DFT results

[r2SCAN+rVV10] clean monoclinic HfO2(001) surface, Ti atom (in Cl3Ti; bonded to 3 Cl, and to 2 O of the surface) of reacted TiCl4 (split into Cl3Ti (on Hf and O) and Cl (on Hf)), coverage 0.95 per nm² (remark: the surface is metastable, as it has a lower form; other products may be lower): minimum Ti–Cl bond length = 2.19 Å, Ti-Cl bond length (max) = 2.75 Å, length of the shortest bond from titanium to surface oxygen = 1.76 Å, longest Ti–O bond length to the surface = 1.82 Å, height above the topmost non-hydrogen atom of the adsorbate-free surface = 1.1 Å